When a neutral vacancy on the molybdenum sublattice (next to 3 C and 3 N) in Mo3TiC2N2 (P-6m2) (32-atom cell, from the pure elements) is calculated with rMS-RPBEl (remark: doubtful: it includes the strain energy of another functional's geometry), the formation energy E_f is 2.57 eV.
When TaNbWMo (P4mm) is calculated with MACE-MPA-0 (machine-learned potential), the formation energy from the elements is -0.12 eV/atom.
We ran DFT (LDA) on a neutral scandium-on-gallium antisite defect (next to 8 Ga and 4 Hf) in Ga6HfSc (P4/mmm) (32-atom cell, from the pure elements) (remark: doubtful: it includes the strain energy of another functional's geometry) and found that its formation energy E_f is -0.38 eV.
We ran DFT (r2SCAN) on In3CoSc3Ge2 (P31m) and found that its electronic density of states near the Fermi level (within about 0.4 eV) is 0.414 states/eV per atom.
We ran r2SCAN+rVV10 on a neutral titanium-on-aluminum antisite defect (5-fold site) in Al2Cu3CoTi2 (Pm) (32-atom cell) and found that its electronic density of states near the Fermi level (within about 0.4 eV) is 0.668 states/eV per atom.
We ran optPBE-vdW on SnGe11 (P1) and found that its electronic density of states near the Fermi level (within about 0.4 eV) is 0.046 states/eV per atom.
When nickel-site manganese (6-fold site) in Ni5Sc (P6/mmm) (10% Mn) is calculated with DFT (LDA), the electronic density of states near the Fermi level (within about 0.4 eV) is 1.104 states/eV per atom, the spin polarisation of the electronic states near the Fermi level is -6.88 %, the total magnetization of the cell is 3.543 μ_B and the maximum local spin moment is 2.347 μ_B.
When HfTa6Mo2 (C2/m) is calculated with SCAN+rVV10, the electronic density of states near the Fermi level (within about 0.2 eV) is 0.988 states/eV per atom.
When an Y3CeS6(010) slab (P21/m) (3.9 Å film) is calculated with hybrid DFT (HSE06) (remark: doubtful: this k-mesh is coarse for a metal), the IP is 6.22 eV.
We ran PET-OMat-S (machine-learned potential) on a neutral strontium interstitial in strontium orthostannate (Sr2SnO4) (Pbam) (28-atom cell, from the pure elements) and found that its formation energy E_f is 3.06 eV.
When a neutral vacancy on the iodine sublattice in Cd4AsSe2I (I-42m) (32-atom cell) is calculated with MS0 (remark: doubtful), the total magnetization of the cell is 0.112 μ_B and the maximum local spin moment is 0.005 μ_B.
When a neutral niobium interstitial in InNb4SiC2 (P-6m2) (32-atom cell) is calculated with r2SCAN+SOC, the electronic density of states near the Fermi level (within about 0.4 eV) is 0.400 states/eV per atom.